Computed values

Compound, Symmetry, System, Theory, Remark, Result, expt.
trigonal NbSi₂, "P3₂12, No. 153", "neutral Nb vacancy defect, 27-atom cell", rev-vdW-DF2, -, DOS within ~0.4 eV of EF 0.325 states/eV per atom, -
monoclinic ordered W₀.₅Mo₀.₅GeSi, "C2/m, No. 12", "(100)-oriented surface, 16.2 Å film", BLYP, doubtful: it includes the strain energy of another functional's geometry, surface energy 1.05 J/m2, -
Ba2CaHf2ZrO9, Amm2, -, DFT (PBEsol), -, ΔHf -3.59 eV per atom, -
B2 ScAg, Pm-3m, "(110) surface, 4.8 Å film", MACE-MPA-0 (machine-learned potential), -, surface energy 1.04 J/m2, -
WC-type MoP, -, -, DFT-LDA, doubtful: it includes the strain energy of another functional's geometry, ΔHf -0.76 eV per atom, -
D03 Fe₃Ni, -, -, r2SCAN meta-GGA, doubtful: the cell and its end members may not have kept one structure, enthalpy of mixing ΔH_mix with respect to pure Im3̄m iron and Im3̄m nickel -60.74 meV atom⁻¹, -
hexagonal WSiC₂, "P6₃mc, No. 186", "neutral Si vacancy defect, 32-atom cell, from the pure elements", DFT (PBE), -, defect formation enthalpy ΔHf 3.88 eV, -
alpha-Si3N4, P31c, -, DFT (PBEsol), -, ΔHf -1.17 eV per atom, formation enthalpy = -828.9 kJ/mol (α)